monoclinic CuPrSe₂ [P2₁/c]; DFT (r2SCAN); mean energy of the longitudinal polar phonons: 22 meV
CaNiAl9 [P63/mmc]; DFT (r2SCAN); Ca RMS displacement per axis at 298 K: 0.140 Å; Ni RMS displacement per axis at 298 K: 0.080 Å; Al RMS displacement per axis at 298 K: 0.093 Å
rhombohedral BaSr₂P₂O₈ [R3̄m], p-type transport; HSE06 + SOC; S (300 K, doping 1e+18 cm⁻³): 780 uV/K; S (300 K, doping 1e+19 cm⁻³): 582 uV/K; S (300 K, doping 1e+20 cm⁻³): 386 uV/K; S (300 K, doping 1e+21 cm⁻³): 199 uV/K
cubic BeHg₃Te₄ [P4̄3m], p-type transport; HSE06 + SOC; S (600 K, doping 1e+18 cm⁻³): 572 uV/K; S (600 K, doping 1e+19 cm⁻³): 380 uV/K; S (600 K, doping 1e+20 cm⁻³): 190 uV/K; S (600 K, doping 1e+21 cm⁻³): 64 uV/K
monoclinic Bi₂Ba₂O₂Se₃ [C2/m], T = 300 K; r²SCAN+rVV10; size of cubic forces relative to harmonic forces in per cent for classical thermal motion: 20; 4ph percentage of the scattering rate of heat-carrying modes: 13; wave-like tunneling share of κL in percent: 10
PrTeCl [P4/nmm], at 300 K; r²SCAN+rVV10; κ_lat: 4.6 W/m·K; isotopically pure κph: 4.7 W/m·K; κL at 100 nm grain size: 3.6 W/m·K; lattice thermal diffusivity: 3.2 mm²/s; CV: 1.44 MJ/(m³ K); heat-capacity-weighted anharmonic phonon linewidth as a percentage of frequency: 1.6
triclinic Y₅La₃O₁₂ [P1]; DFT (r2SCAN) (remark: signs depend on the cell's orientation); optical-phonon contribution to the Pockels tensor element r11: 0.31 pm/V; optical-phonon contribution to the Pockels tensor element r43: -0.20 pm/V; optical-phonon contribution to the Pockels tensor element r22: 0.21 pm/V; optical-phonon contribution to the Pockels tensor element r32: -0.10 pm/V; optical-phonon contribution to the Pockels tensor element r13: 0.17 pm/V; optical-phonon contribution to the Pockels tensor element r53: -0.11 pm/V
UO2(SeO3) [P21/m], electrons; HSE06 + SOC (remark: The electrons are so heavy that they may hop rather than move in bands, which the calculation assumes); S (300 K, doping 1e+18 cm⁻³): -788 uV/K; S (300 K, doping 1e+19 cm⁻³): -590 uV/K; S (300 K, doping 1e+20 cm⁻³): -392 uV/K; S (300 K, doping 1e+21 cm⁻³): -191 uV/K
trigonal RhSeF [P3m1]; r²SCAN+rVV10; Rh phonon band center: 198 cm⁻¹; Se phonon band center: 208 cm⁻¹; F phonon band center: 241 cm⁻¹
C18H12N6O4Zn [C2]; r²SCAN+rVV10 (remark: without LO-TO splitting); highest phonon wavenumber at q = 0 (without LO–TO splitting): 3232 cm⁻¹
pyrite-type osmium diselenide; DFT (r2SCAN); Os RMS displacement per axis at 298 K: 0.048 Å; Se RMS displacement per axis at 298 K: 0.054 Å
Ag3SbF12 [P-1]; DFT (r2SCAN); energy above the convex hull: 2 meV per atom; atomisation energy per atom: 3.08 eV atom⁻¹; theoretical density: 4.74 g/cc; formation energy per atom including spin-orbit coupling: -1.725 eV atom⁻¹
monoclinic NiCuF₄ [P2₁/c]; r²SCAN+U; rms displacement of F along the a axis at 298 K: 0.101 Å; square root of the b-axis mean-square displacement of F at 298 K: 0.109 Å; F c-axis RMS displacement at 298 K: 0.106 Å
hexagonal NbRhBa₂O₆ [P6₃/mmc], T = 300 K; DFT (r2SCAN); median phonon MFP for thermal transport: 40 nm; median speed of heat-carrying phonons: 2.8 km/s; median τph (heat carriers): 14 ps
m-lanthanum niobate, free carriers (electrons); r²SCAN + SOC; S (300 K, doping 1e+18 cm⁻³): -663 uV/K; S (300 K, doping 1e+19 cm⁻³): -465 uV/K; S (300 K, doping 1e+20 cm⁻³): -272 uV/K; S (300 K, doping 1e+21 cm⁻³): -112 uV/K
ZnSc2VO6 [P1]; r²SCAN+U and HSE06 (remark: signs depend on the cell's orientation); piezoelectric constant e31: -1.75 C/m2; piezoelectric constant e32: -1.92 C/m2; piezoelectric constant e33: -2.61 C/m2; piezoelectric constant e34: 0.36 C/m2; piezoelectric constant e35: -0.25 C/m2; piezoelectric constant e36: -0.05 C/m2
Ca2OTe [P4/nmm], electrons; HSE06 + SOC; maximum PF/τ at 300 K: 3.4 ×10¹⁰ W/(m K² s); maximum PF/τ at 600 K: 9.2 ×10¹⁰ W/(m K² s); maximum PF/τ at 900 K: 16 ×10¹⁰ W/(m K² s)
tetragonal Sc₂VO₈As [I4̄m2], free carriers (electrons); HSE06 + SOC; S (300 K, doping 1e+18 cm⁻³): -565 uV/K; S (300 K, doping 1e+19 cm⁻³): -368 uV/K; S (300 K, doping 1e+20 cm⁻³): -182 uV/K; S (300 K, doping 1e+21 cm⁻³): -51 uV/K
InSiTe3 [C2/m]; r²SCAN+rVV10; formation energy per atom: -0.29 eV atom⁻¹
orthorhombic BeSiAsP [I2₁2₁2₁]; DFT (r2SCAN) (remark: signs depend on the cell's orientation); SHG tensor component d14: 23.9 pm/V
triclinic Fe(C₄H₄N₈)(SCN)₂·2H₂O [P1̄], p-type transport; r²SCAN + SOC (remark: The undoped crystal's own electrons and holes change the coefficient by 10 μV/K or more up to 10¹⁹ per cm³ at 600 K and up to 10²⁰ at 900 K, and the second set's often at heavier doping and lower temperature too. Those values, of which some even have their sign reversed, hang on the gap, and on giving electrons and holes the same relaxation time. r2SCAN usually makes a gap too narrow. HSE06 gives these bands a gap of 1.83 eV; The holes are so heavy that they may hop rather than move in bands, which the calculation assumes); S (600 K, doping 1e+18 cm⁻³): 110 uV/K; S (600 K, doping 1e+19 cm⁻³): 490 uV/K; S (600 K, doping 1e+20 cm⁻³): 371 uV/K; S (600 K, doping 1e+21 cm⁻³): 167 uV/K
monoclinic ZrAsO₄F [C2/m], T = 300 K; DFT (r2SCAN); a-axis κph within one 100 nm crystallite: 3.9 W/m·K; b-axis lattice thermal conductivity of a single 100 nm grain: 3.4 W/m·K; lattice thermal conductivity κL of an individual 100 nm crystallite along the c axis: 3.2 W/m·K
trigonal NbTaMgBa₃O₉ [P3m1], T = 300 K; DFT (r2SCAN); size of cubic forces relative to harmonic forces in per cent for classical thermal motion: 15; 4ph percentage of the scattering rate of heat-carrying modes: 5; wave-like tunneling share of κL in percent: 9
tetragonal Bi₂Pt₄Ti₃Sb₂ [I4̄2m]; DFT (r2SCAN); highest lattice vibrational frequency: 267 cm⁻¹; highest zone-center longitudinal optical phonon frequency: 264 cm⁻¹; phonon band center: 153 cm⁻¹; θD (from mean phonon frequency): 293 K; largest phonon DOS gap: 25 cm⁻¹; energy of zero-point lattice vibrations: 28.4 meV per atom